Simulation summary

formula  symmetry  method  position of the strongest infrared absorption band [1/cm]  integrated molar absorption coefficient of the strongest IR band [km/mol]  total intensity of the IR-active modes [km/mol]  max. polar LO freq. [1/cm]
Ru2SbAs3  Pm  r2SCAN  208  958  3562  318